Simulation summary

[r2SCAN + Landauer transport] CsCl-type RuAl(110) / about 10 Å of melt-quenched W2C / CsCl-type RuAl(110) junction, the lowest in energy of 3 small samples, listed from the bottom up, close-packed rows parallel (remark: this method missed its lab check on sharp joins of pure metals; a learned potential made the glass; it has moments that may be an artifact): area-specific resistance = 3.63 fΩ m², mean reflection coefficient for electrons = 83.2 %, Landauer conductance per unit area = 0.2291 ×10¹⁵ S/m²
[r2SCAN + Landauer transport] Ir substituting for Al at the asymmetric 52.2° grain boundary (3 -4 0)/(2 -11 10) (Σ75) in CsCl-type IrAl, lowest arrangement found, 1.49 antisite atoms per nm² (remark: this method missed its lab check on pure metals' clean boundaries; a lower structure may exist; may not be converged): area-specific resistance = 8.88 fΩ m², average probability that an electron coming from the (3 -4 0) grain is reflected = 73.2 %, average probability that an electron coming from the (2 -11 10) grain is reflected = 73.4 %, Landauer conductance per unit area = 0.08250 ×10¹⁵ S/m²
[LAK + Landauer transport] fcc Cu(111) / D022 Al3Ti(112) junction, listed from the bottom up, matched at 15:3 surface cells, strained by up to 2.2%, each crystal's close-packed rows turned from the last one's by 11° (remark: the same calculation in r2SCAN missed its lab check on sharp joins of pure metals; an idealized interface): area-specific resistance = 1.33 fΩ m², average reflection probability R for electrons incident from the lower Cu side = 67.5 %, mean electron reflection probability for incidence from the upper Al3Ti = 29.0 %, Landauer conductance per unit area = 0.3630 ×10¹⁵ S/m²
[PBEsol + Landauer transport] Rh-Rh contact between fcc (111) faces with interfacial N at 12.4 at/nm², listed from the bottom up, close-packed rows parallel, the two leads twinned (remark: the same calculation in r2SCAN missed its lab check on sharp joins of pure metals; an idealized interface): area-specific resistance = 0.784 fΩ m², mean reflection coefficient for electrons = 62.9 %, Landauer conductance per unit area = 0.8031 ×10¹⁵ S/m²
[LAK + Landauer transport] MnP-type RhSi 81° (-5 -3 -2)/(1 -3 6) asymmetric GB (remark: the same calculation in r2SCAN missed its lab check on pure metals' clean boundaries; may not be converged): area-specific resistance = 6.48 fΩ m², average probability that an electron coming from the (-5 -3 -2) grain is reflected = 66.0 %, average probability that an electron coming from the (1 -3 6) grain is reflected = 68.9 %, Landauer conductance per unit area = 0.1041 ×10¹⁵ S/m²
[LAK + Landauer transport] D023 Al3Zr(114) / 7 atomic planes of Ta-terminated rock-salt TaN(111) / D023 Al3Zr(114) junction, listed from the bottom up, matched at 1:7:1 surface cells, strained by up to 3.5%, each crystal's close-packed rows turned from the last one's by 26° then 26°, the two leads aligned (remark: the same calculation in r2SCAN missed its lab check on sharp joins of pure metals; an idealized interface): area-specific resistance = 3.69 fΩ m², mean reflection coefficient for electrons = 58.9 %, Landauer conductance per unit area = 0.1596 ×10¹⁵ S/m²
[r2SCAN + Landauer transport] Ru(0001)/Si/Ru(0001) sandwich (hcp Ru, 7 Si atoms per nm²), listed from the bottom up, close-packed rows parallel (remark: this method missed its lab check on sharp joins of pure metals; an idealized interface; a lower structure may exist): area-specific resistance = 0.756 fΩ m², mean reflection coefficient for electrons = 56.2 %, Landauer conductance per unit area = 0.7433 ×10¹⁵ S/m²
[PBEsol + Landauer transport] Al-rich antiphase boundary formed on (1 0 0) between domains of CsCl-type NiAl displaced by 1/2[1 -1 1] (remark: the same calculation in r2SCAN missed its lab check on pure metals' clean boundaries): area-specific resistance = 0.517 fΩ m², mean reflection coefficient for electrons = 33.9 %, Landauer conductance per unit area = 0.6557 ×10¹⁵ S/m²
[PBEsol + Landauer transport] Σ9 (114)[1-10] symmetric tilt grain boundary in CsCl-type RuAl (remark: the same calculation in r2SCAN missed its lab check on pure metals' clean boundaries): area-specific resistance = 0.770 fΩ m², mean reflection coefficient for electrons = 50.4 %, Landauer conductance per unit area = 0.6539 ×10¹⁵ S/m²
[r2SCAN + Landauer transport] hcp Ru(0001) / 7.2 O atoms per nm² / CsCl-type RuAl(110) junction, listed from the bottom up, matched at 15:8 surface cells, strained by up to 2%, close-packed rows parallel (remark: this method missed its lab check on sharp joins of pure metals; an idealized interface; a lower structure may exist): area-specific resistance = 1.82 fΩ m², average reflection probability R for electrons incident from the lower Ru side = 75.8 %, mean electron reflection probability for incidence from the upper RuAl = 70.3 %, Landauer conductance per unit area = 0.4020 ×10¹⁵ S/m²
[PBEsol + Landauer transport] MnP-type NiSi(010) / rock-salt TiN(001) junction, listed from the bottom up, matched at 5:16 surface cells, strained by up to 2.4%, each crystal's close-packed rows turned from the last one's by 3° (remark: the same calculation in r2SCAN missed its lab check on sharp joins of pure metals; an idealized interface; a lower structure may exist): area-specific resistance = 2.31 fΩ m², mean electron reflection coefficient for incidence from the bottom NiSi layer = 52.3 %, mean electron reflection probability for incidence from the upper TiN = 75.4 %, Landauer conductance per unit area = 0.2759 ×10¹⁵ S/m²
[LAK + Landauer transport] Σ5 (110)/(7-10)[001] asymmetric tilt grain boundary in bcc Ta (remark: the same calculation in r2SCAN missed its lab check; may depend on the cell's size): area-specific resistance = 0.913 fΩ m², average probability that an electron coming from the (110) grain is reflected = 59.5 %, average probability that an electron coming from the (7-10) grain is reflected = 61.0 %, Landauer conductance per unit area = 0.6598 ×10¹⁵ S/m²
[PBEsol + Landauer transport] fcc Cu(111) / D019 Al3Y(0001) junction, listed from the bottom up, matched at 19:3 surface cells, strained by up to 0.5%, each crystal's close-packed rows turned from the last one's by 7° (remark: the same calculation in r2SCAN missed its lab check on sharp joins of pure metals; an idealized interface): area-specific resistance = 1.12 fΩ m², average reflection probability R for electrons incident from the lower Cu side = 63.8 %, mean electron reflection probability for incidence from the upper Al3Y = 26.6 %, Landauer conductance per unit area = 0.4043 ×10¹⁵ S/m²
[LAK + Landauer transport] fcc Cu Σ5(310)[001] symmetric tilt grain boundary (remark: the same calculation in r2SCAN missed its lab check): area-specific resistance = 0.157 fΩ m², mean reflection coefficient for electrons = 15.2 %, Landauer conductance per unit area = 0.9677 ×10¹⁵ S/m²
[r2SCAN + Landauer transport] [1-10]-tilt symmetric (1 1 10) grain boundary in WSi2 (C11b structure) (remark: this method missed its lab check on pure metals' clean boundaries; sensitive to the cell, as the crystal has few channels; may not be converged): area-specific resistance = 8.83 fΩ m², mean reflection coefficient for electrons = 56.7 %, Landauer conductance per unit area = 0.06419 ×10¹⁵ S/m²
[PBEsol with spin–orbit coupling + Landauer transport] Σ77 (8-23)[11-2] symmetric tilt grain boundary in fcc Ir (remark: the same calculation in r2SCAN missed its lab check; may not be converged): area-specific resistance = 0.472 fΩ m², mean reflection coefficient for electrons = 47.9 %, Landauer conductance per unit area = 1.013 ×10¹⁵ S/m²
[r2SCAN + Landauer transport] fcc-Cu(111)/B20-PdAl(001) interface, listed from the bottom up, matched at 17:4 surface cells, strained by up to 1.7%, each crystal's close-packed rows turned from the last one's by 5° (remark: this method missed its lab check on sharp joins of pure metals; an idealized interface): area-specific resistance = 2.47 fΩ m², average reflection probability R for electrons incident from the lower Cu side = 78.5 %, mean electron reflection probability for incidence from the upper PdAl = 40.2 %, Landauer conductance per unit area = 0.2398 ×10¹⁵ S/m²
[r2SCAN + Landauer transport] Os2Al3-type Ru2Al3 78° (1 -2 11)/(6 1 -11) asymmetric GB (remark: this method missed its lab check on pure metals' clean boundaries; a form of nearly equal energy has another resistance): area-specific resistance = 3.89 fΩ m², average probability that an electron coming from the (1 -2 11) grain is reflected = 60.6 %, average probability that an electron coming from the (6 1 -11) grain is reflected = 65.5 %, Landauer conductance per unit area = 0.1619 ×10¹⁵ S/m²
[r2SCAN + Landauer transport] the hcp Ru(0001) / Sc-terminated C15 Al2Sc(111) junction, listed from the bottom up, matched at 4:1 surface cells, strained by up to 0.6%, close-packed rows parallel (remark: this method missed its lab check on sharp joins of pure metals; an idealized interface): area-specific resistance = 2.52 fΩ m², average reflection probability R for electrons incident from the lower Ru side = 84.1 %, mean electron reflection probability for incidence from the upper Al2Sc = 51.3 %, Landauer conductance per unit area = 0.2682 ×10¹⁵ S/m²
[LAK + Landauer transport] (31-44) twinning boundary in the WC-type phase of MoP (remark: the same calculation in r2SCAN missed its lab check on pure metals' clean boundaries): area-specific resistance = 1.84 fΩ m², mean reflection coefficient for electrons = 55.5 %, Landauer conductance per unit area = 0.3012 ×10¹⁵ S/m²
[PBEsol + Landauer transport] (113) twin boundary in TiSi2 with the C54 structure, with a the shortest axis and c the longest (remark: the same calculation in r2SCAN missed its lab check on pure metals' clean boundaries): area-specific resistance = 1.65 fΩ m², mean reflection coefficient for electrons = 49.7 %, Landauer conductance per unit area = 0.3013 ×10¹⁵ S/m²
[LAK + Landauer transport] bcc Mo(110) / bcc W(110) junction, listed from the bottom up, strained by up to 0.3%, each crystal's close-packed rows turned from the last one's by 32° (remark: the same calculation in r2SCAN missed its lab check; an idealized interface): area-specific resistance = 1.72 fΩ m², average reflection probability R for electrons incident from the lower Mo side = 68.4 %, average electron reflection coefficient, incident from the top W = 50.9 %, Landauer conductance per unit area = 0.3469 ×10¹⁵ S/m²
[PBEsol with spin–orbit coupling + Landauer transport] the fcc Ir(111) / 7 atomic planes of Ta-terminated rock-salt TaN(111) / fcc Ir(111) junction, listed from the bottom up, matched at 4:3:4 surface cells, strained by up to 0.7%, each crystal's close-packed rows turned from the last one's by 30° then 30°, the two leads twinned (remark: the same calculation in r2SCAN missed its lab check on sharp joins of pure metals; an idealized interface): area-specific resistance = 1.26 fΩ m², mean reflection coefficient for electrons = 69.8 %, Landauer conductance per unit area = 0.5520 ×10¹⁵ S/m²
[PBEsol + Landauer transport] Σ41 (910)[001] symmetric tilt grain boundary in bcc Mo (remark: the same calculation in r2SCAN missed its lab check; may depend on the cell's size): area-specific resistance = 0.359 fΩ m², mean reflection coefficient for electrons = 31.3 %, Landauer conductance per unit area = 0.8733 ×10¹⁵ S/m²
[LAK + Landauer transport] hcp Ru(0001) / D022 Al3Ti(112) junction, listed from the bottom up, matched at 13:3 surface cells, strained by up to 2%, each crystal's close-packed rows turned from the last one's by 21° (remark: the same calculation in r2SCAN missed its lab check on sharp joins of pure metals; an idealized interface): area-specific resistance = 1.62 fΩ m², average reflection probability R for electrons incident from the lower Ru side = 79.7 %, mean electron reflection probability for incidence from the upper Al3Ti = 32.9 %, Landauer conductance per unit area = 0.3465 ×10¹⁵ S/m²
[PBEsol + Landauer transport] Si-terminated fluorite CoSi2(111) / one sheet of h-BN / Si-terminated fluorite CoSi2(111) junction, listed from the bottom up, matched at 4:9:4 surface cells, close-packed rows parallel, the two leads twinned, taking the sheet's zigzag rows (remark: the same calculation in r2SCAN missed its lab check on sharp joins of pure metals; an idealized interface): area-specific resistance = 28.8 fΩ m², mean reflection coefficient for electrons = 96.0 %, Landauer conductance per unit area = 0.03329 ×10¹⁵ S/m²
[PBEsol + Landauer transport] rock-salt TiN(111)–fcc Rh(111) boundary where TiN ends in a plane of Ti atoms, listed from the bottom up, matched at 7:9 surface cells, strained by up to 0.9%, each crystal's close-packed rows turned from the last one's by 19° (remark: the same calculation in r2SCAN missed its lab check on sharp joins of pure metals; an idealized interface): area-specific resistance = 0.788 fΩ m², mean electron reflection coefficient for incidence from the bottom TiN layer = 45.9 %, average electron reflection coefficient, incident from the top Rh = 67.2 %, Landauer conductance per unit area = 0.7177 ×10¹⁵ S/m²
[PBEsol with spin–orbit coupling + Landauer transport] Σ59 (7-13)[11-2] symmetric tilt grain boundary in rock-salt TaC (remark: the same calculation in r2SCAN missed its lab check on pure metals' clean boundaries): area-specific resistance = 1.33 fΩ m², mean reflection coefficient for electrons = 58.2 %, Landauer conductance per unit area = 0.4361 ×10¹⁵ S/m²
[LAK + Landauer transport] Cu(001) (A1)/Ru(10-10) (A3) heterojunction, listed from the bottom up, matched at 11:6 surface cells, strained by up to 1.8%, each crystal's close-packed rows turned from the last one's by 18° (remark: the same calculation in r2SCAN missed its lab check; an idealized interface): area-specific resistance = 0.890 fΩ m², average reflection probability R for electrons incident from the lower Cu side = 46.7 %, average electron reflection coefficient, incident from the top Ru = 58.5 %, Landauer conductance per unit area = 0.5908 ×10¹⁵ S/m²
[PBEsol + Landauer transport] the Σ7 (111) twist grain boundary in fluorite CoSi2 (remark: the same calculation in r2SCAN missed its lab check on pure metals' clean boundaries): area-specific resistance = 1.81 fΩ m², mean reflection coefficient for electrons = 60.2 %, Landauer conductance per unit area = 0.3320 ×10¹⁵ S/m²
[LAK + Landauer transport] fcc Ir(111) / Si-terminated fluorite NiSi2(111) junction, listed from the bottom up, matched at 13:7 surface cells, strained by up to 1.4%, each crystal's close-packed rows turned from the last one's by 5° (remark: the same calculation in r2SCAN missed its lab check on sharp joins of pure metals; an idealized interface): area-specific resistance = 2.74 fΩ m², average reflection probability R for electrons incident from the lower Ir side = 85.8 %, mean electron reflection probability for incidence from the upper NiSi2 = 55.9 %, Landauer conductance per unit area = 0.2581 ×10¹⁵ S/m²
[LAK + Landauer transport] (31-42) twin boundary of HCP Os (remark: the same calculation in r2SCAN missed its lab check): area-specific resistance = 1.53 fΩ m², mean reflection coefficient for electrons = 64.8 %, Landauer conductance per unit area = 0.4235 ×10¹⁵ S/m²